| crystal | symmetry | functional | result |
|---|---|---|---|
| hexagonal La3BeVS7 | P63 | r2SCAN | average Bader volume of La 21.0 Å3; average Bader volume of Be 2.0 Å3; average Bader volume of V 9.6 Å3; average Bader volume of S 27.7 Å3 |
| orthorhombic CsBrF4 | Immm | r2SCAN | average Bader volume of Cs 34.9 Å3; average Bader volume of Br 18.2 Å3; average Bader volume of F 15.8 Å3 |
| orthorhombic TaNiAs2 | Pnma | r2SCAN | number of electrons in occupied 4p states per As atom 3.6; occupied As 4p band center relative to the Fermi level -4.51 eV |
| triclinic Bi6ZnO4(AsO4)4 | P1 | r2SCAN + spin-orbit coupling | spin-orbit-induced spin splitting in the valence band 0.00 meV; conduction-band spin splitting 81 meV; coefficient α of the linear-in-k spin splitting in the conduction band 0.59 eV Å |
| triclinic K2AgCeCl8 | P-1 | r2SCAN+rVV10 | electron effective mass for density of states calculations 15 mₑ; N_C (300 K) 1.5e+21 cm^-3; energy difference from the first conduction band to the next with the same spin 0.08 eV; hole DOS mass m_dh 17 mₑ; valence-band effective DOS at 300 K 1.8e+21 cm^-3; splitting between the top valence band and the next same-spin band 0.34 eV |
| orthorhombic LiCdNbO4 | Cmcm | r2SCAN | niobium electric field gradient (V_zz) 6.56 ×10²¹ V/m²; EFG asymmetry parameter η at the Nb site 0.36; Nb quadrupolar coupling constant C_Q (absolute value) 50.8 MHz; highest NQR transition frequency for Nb 8.37 MHz |
| FePt4Zn3 | Pmma | r2SCAN | theoretical E_gap 0.00 eV |
| rhombohedral Dy6TeO12 | R-3 | r2SCAN | ΔE_f -3.43 eV/atom |
| PdAu2Zn | I4/mmm | r2SCAN | density of states at the Fermi level 0.26 per eV per atom |
| ZrTiAuIn | P4mm | r2SCAN | ΔE_f -0.41 eV/atom |
| Mn2GaO4 | P4122 | r2SCAN+U | ⟨q_Bader⟩(Mn) 1.66 e; ⟨q_Bader⟩(Ga) 1.98 e; ⟨q_Bader⟩(O) -1.33 e |
| Cs4VPo4 | P42/nmc | r2SCAN+rVV10 | ΔE_hull 38 meV/atom; cohesive energy 2.82 eV/atom; volumetric mass density 5.11 g cm⁻³; formation energy with SOC -0.777 eV/atom |